DFT results

Formula, Space group, Case, Theory, Remark, Result
CoCu2Al3, P3m1, -, DFT (LDA), -, total magnetic moment per atom 0.07 μ_B/atom
Ca2MgO6W(010) surface, "P21/c, no. 14", thickness t = 11.1 Å, r²SCAN+D3(BJ)-ATM, -, electron affinity χ 3.32 eV
Al3Ge2PtY3, "P-62m, no. 189", "Ge(Al) (q = 0) center, 27-atom simulation cell, with respect to the elemental phases", optPBE-vdW, doubtful: it includes the strain energy of another functional's geometry, E_f 0.73 eV
Hg2U(10-10) surface, "P6/mmm, no. 191", thickness t = 17.6 Å, DFT-PBEsol, -, total magnetic moment per atom 1.13 μ_B/atom
Mg2Pd8Zn, "P4/mmm, no. 123", "Li(Pd) center (site 1 of 3), 1 in every 32 substituted", DFT-HSE06, -, ΔE_sub -0.62 eV
Si4Zr5, "P63/mcm, no. 193", "In(Si) center (13-fold site), 1 in every 16 substituted", GAM, -, average DOS within approximately ±0.4 eV of the Fermi level 0.567 states/eV per atom
Ag2Pt3, "P1, no. 1", -, MS-B86bl, -, average DOS within approximately ±0.4 eV of the Fermi level 0.861 states/eV per atom
CSi5Sn2, "I-4, no. 82", -, DFT-PBEsol, -, stiffness matrix element C44 72.31 GPa; max. Γ phonon freq. (computed cell) 696.1 cm-1; Hill-averaged Poisson ratio 0.247; longitudinal sound velocity v_l (polycrystalline) 6.407 km/s; shear sound speed (polycrystalline) 3.715 km/s; Debye temperature (elastic) 454.6 K
BaMnN3, -, "slab cut parallel to the (100) plane, around 8 Å in thickness, indices relative to the ordered structure's axes", HISS, -, workfunction 3.54 eV
CsKPdH2, I4mm, "(110) surface, 9.0 Å film", TPSS, -, "theoretical direct gap E_g,dir 1.536 eV"
IrPtSi2Y(100) surface, "P4/nmm, no. 129", thickness t = 4.1 Å, DFT-PBEsol, -, γ_surf 1.91 J/m2
B2PSb(11-20) surface, "R3m, no. 160", thickness t = 10.4 Å, vdW-DF-cx, -, electron affinity χ 4.64 eV